DFT results

[HSEsol] In4Se3S2 (C2/m): net magnetization = 0.00 μ_B/atom
[HSE06] Ga(IO3)3 (P63): net magnetization = 0.00 μ_B/atom
[r²SCAN] Lu2Ir3Al (P63/mmc): net magnetization = 0.00 μ_B/atom
[r²SCAN] SrCaP2 (P-62m): net magnetization = 0.00 μ_B/atom
[r²SCAN] Ta4InC2 (Cmcm): net magnetization = 0.00 μ_B/atom
[r2SCAN+rVV10] RhAsPo (P213): net magnetization = 0.00 μ_B/atom
[r2SCAN+rVV10] KLi2PSe4 (I-42m): net magnetization = 0.00 μ_B/atom
[r2SCAN+rVV10] Sr8LuMn15Sb16 (Cm) (remark: the magnetic order is undecided): net magnetization = 0.12 μ_B/atom